First-principles data

Formula	Symmetry	System	Theory	Remark	ΔE for site exchange of a nearby atom pair [eV]
In2O3	Pbca	In and O on each other's sites, charge: 0	r²SCAN	ends as another defect, in which an exchanged atom lies far from the site that it was given	12.05
romarchite (OSn)	-	oxygen–tin anti-site defect pair, charge: 0	r2SCAN+rVV10	ends as another defect, in which an exchanged atom lies far from the site that it was given	5.84
CuPrSi	#194	copper–silicon anti-site defect pair, charge: 0	r²SCAN	-	0.76
alpha-MgO₄S	-	oxygen–sulfur anti-site defect pair, charge: 0	r²SCAN	ends as another defect, in which an exchanged atom lies far from the site that it was given	11.45